Computed values

We ran PBE+D3(BJ) on Fe on the Ga site in ordered In₀.₅Ga₀.₅Te [P-6m2] (1-in-8 replacement) and found that its largest spin moment on one atom is 2.846 μB. When CrTaO₄ (110) [I4₁md] (slab thickness = 9.3 Å) is calculated with r2SCAN+rVV10, the largest spin moment on one atom is 2.372 μB.